Calculated properties

| Compound | Space group | System | Method | Result |
|---|---|---|---|---|
| rhombohedral ScY3O6 | R-3 | +2.25% biaxial strain in the (10-10) plane | DFT-PBEsol | volume 14.2 Å³/atom |
| tetragonal carbon disulphide | P42/mnm | - | AFQMC | cohesive energy 4.172 eV/atom |